{"compound": "CrCoB", "space_group": "Pnma", "system": "(111) surface", "method": "r2SCAN", "workfunction [eV]": 4.69}